Calculated properties

HfO2 (P42/nmc), Ag on Hf's site / HSE06 hybrid DFT / shortest Ag–O separation, defect charge -4: 2.38 Å / distance of the Ag atom from the lattice site, charge -4: 0.01 Å
bare m-ZrO₂(1̄11) surface, surface Zr atom (bonded to 6 O, and to N of the adsorbate; 1.3 Å below the adsorbate-free surface's top heavy atom) beside intact adsorbed SiH2(NEt2)2, adsorption density 0.75 nm⁻² / HSE06 ΔSCF on r²SCAN+rVV10 geometries (remark: its lab check passed, but had no case like this; its calibration, in a metal, may not carry over; less sure for a transition metal in a compound) / Zr 3d5/2 BE (vs. E_vac of the adsorbate-free surface, one-point calibration to experiment): 186.96 eV
atomic C on Si-terminated tetragonal MoSi₂(112) with 9.7 CO per nm² preadsorbed, slab area 1.24 × 10⁻¹⁴ cm² per cell / rev-vdW-DF2 (remark: the surface itself rearranges; an adsorbed state may be short-lived; the layer has a lower arrangement that the search missed; may include a further rebuilding of the surface) / q_ads (Bader): -2.44 e / work function change upon adsorption, ΔΦ: -0.30 eV / ω_max of the adsorbate (harmonic): 824 cm^-1
amorphous InGaZnO₄ quenched at 3 K/ps, O atom (bonded to 1 In and 2 Ga; 3.65 Å from the defect) at an O vacancy (charge +2; the missing O was bonded to 2 Ga and 2 Zn; nearest metals Ga at 2.1 Å, Zn at 2.2 Å, Zn at 2.3 Å, Ga at 2.4 Å and In at 3.4 Å) / r2SCAN meta-GGA (remark: not checked against measurements; a learned potential made the glass; without the cell's charged background, about 0.2 eV higher per unit of positive charge; with the core hole its sign may differ) / initial-state O 1s core-level binding energy shift relative to the O average in the defect-free film: 0.30 eV / ΔE_B(O 1s, initial state) with respect to the same site in the defect-free cell: 0.00 eV
GaN(0001), with three Cl for every four top Ga atoms, one impact of a neutral 15 eV Ar atom, incident along the normal, aimed at a point 0.1 Å from the highest Ga atom, on a line that passes 1.78 Å from Cl 1.8 Å above the top and 1.85 Å from Cl 1.8 Å above the top, slab at 0 K, depths below the host's highest atom, negative above it / r²SCAN molecular dynamics (remark: one trajectory, not a mean) / slab kinetic energy at 46.9 fs: 4.27 eV / slab kinetic energy at 63.7 fs: 6.79 eV / slab kinetic energy at 142.3 fs: 5.09 eV / slab kinetic energy at 206.8 fs: 5.90 eV / slab kinetic energy at 293.8 fs: 4.15 eV / slab kinetic energy at 344.4 fs: 5.63 eV
the gas-phase protolysis W(NH2)3Cl3 + NH3 → W(NH2)4Cl2 + HCl / transition-state theory with Eckart tunneling on r²SCAN-D4//ωB97X-D3(BJ) (ωB97X-V for some structures) (remark: the same calculation in ωB97M-V missed its lab check on rates) / common logarithm of the high-pressure limiting rate coefficient in cm³ molecule⁻¹ s⁻¹ at 100 °C: -17.8 / common logarithm of the high-pressure limiting rate coefficient in cm³ molecule⁻¹ s⁻¹ at 200 °C: -16.7 / common logarithm of the high-pressure limiting rate coefficient in cm³ molecule⁻¹ s⁻¹ at 300 °C: -16.1 / common logarithm of the high-pressure limiting rate coefficient in cm³ molecule⁻¹ s⁻¹ at 400 °C: -15.6
gaseous GeF2Br, name: bromodifluorogermyl radical / binary-encounter-Bethe (BEB) theory on G0W0 levels//ωB97X-D3(BJ) (remark: not checked against measurements) / k_iz (Maxwellian, T_e = 2 eV): 1.4e-16 m³/s / k_iz (Maxwellian, T_e = 3 eV): 1.4e-15 m³/s / k_iz (Maxwellian, T_e = 5 eV): 1e-14 m³/s / k_iz (Maxwellian, T_e = 10 eV): 5.7e-14 m³/s
rhombohedral LaAlO3 (R-3c), interstitial Ar / HSE06 hybrid DFT (remark: the carriers may be the host's own; r2SCAN misplaces the host's 4f levels; a lower state may be missing; the host's gap may be too narrow; this method missed its lab check) / (+2/0) level relative to the valence band maximum: 2.41 eV / (+2/0) level's depth below the conduction band minimum: 3.07 eV
gaseous SnMe3(NC4H8), name: trimethyl(pyrrolidino)tin / G0W0@ωB97X-D3(BJ)//ωB97X-D3(BJ) (remark: not checked against measurements) / BE of occupied level 14 (levels counted from the highest, degeneracies grouped): 21.9 eV / BE of occupied level 15 (levels counted from the highest, degeneracies grouped): 22.4 eV / BE of occupied level 16 (levels counted from the highest, degeneracies grouped): 22.9 eV / BE of occupied level 17 (levels counted from the highest, degeneracies grouped): 23.5 eV / BE of occupied level 18 (levels counted from the highest, degeneracies grouped): 27.4 eV
ordered Ga₀.₈₇₅Al₀.₁₂₅As (F4̄3m), point defect Kᵢ, atomically ordered alloy / DD-RSH-CAM / shortest K–Ga separation, defect charge +1: 2.71 Å
Rh (Fm3̄m), under uniaxial tension along [211], all other stress components relaxed / r2SCAN meta-GGA (remark: run without spin, though a magnetic state lies lower at the highest stress) / minimum eigenvalue of the acoustic tensor at 7.5% tensile strain: 59.9 GPa
an O vacancy with added NH near the interface of amorphous HfO2 on amorphous In2O3, 0.0 Å into the amorphous HfO2 from interface 1 / TASK (remark: one site in one model; shallow levels aren't counted; the passivant doesn't stay bonded at the defect; the defect moves or rebonds away from this site; a nearby site is lower; a lower state of another sort isn't counted; includes a wider rearrangement of the stack; its depth differs with its charge) / equilibrium charge state for E_F = E_VBM of a-In₂O₃: 5 e
Pd 6-mer on clean Si(100) reconstructed p(2×2) with buckled dimers, lowest-energy structure found, unreacted with the surface / rev-vdW-DF2 (remark: the same calculation in r2SCAN+rVV10 missed its lab check; an atom lies within the surface; a larger cell may hold a lower, longer shape; rests on an intact structure that is metastable against reacting with the surface; the flat form isn't level) / formation energy per metal atom (reference: bulk metal): -0.11 eV / per-atom atomization energy of the supported cluster, to free atoms and the bare surface: 4.13 eV / dissociation energy into adsorbed 4-atom and 2-atom clusters: 0.58 eV / dissociation energy into adsorbed 3-atom and 3-atom clusters: 0.66 eV
a-SiO₂ (4.1 OH/nm²), band of the O-H stretch of OH bonded to Si (2 modes per cell) at the reacting site before the step O-H* + SiMe3(OEt) → O-SiMe2(OEt)* + CH4, computational cell 1.5 nm² in area / r²SCAN+rVV10 (remark: such values missed their lab check in r2SCAN+rVV10; one small patch, and a learned potential made the glass) / harmonic frequency ω of the band's lowest-frequency mode: 3831 cm^-1 / maximum harmonic wavenumber among the band's modes: 3861 cm^-1 / vibrational wavenumber (harmonic, probing field normal to the surface): 3859 cm^-1 / infrared absorption wavenumber (harmonic approx., in-plane field): 3835 cm^-1
CH₃CH₂OH* dissociation to CH₃CH₂O* + H* on C₆H₆/Mo(110) with 1.7 C₆H₆ species/nm², slab area 1.75 × 10⁻¹⁴ cm² per cell / harmonic transition-state theory on optB88-vdW//rev-vdW-DF2 (remark: the same calculation in rev-vdW-DF2 missed its lab check on clean surfaces' barriers; any barrier to entering the layer is left out) / log10(reaction probability per collision from the gas) at 300 °C, site blocking by the layer ignored: 0.0
amorphous In-Ga-Zn oxide (In:Ga:Zn = 1:1:2), O atom (bonded to 2 In and 2 Zn at 1.90 to 2.24 Å), defect-free, quenched sample 8 / r²SCAN with semicore states (remark: such values missed their lab check; a learned potential made the glass) / ¹⁷O quadrupole coupling constant (C_Q): 2.47 MHz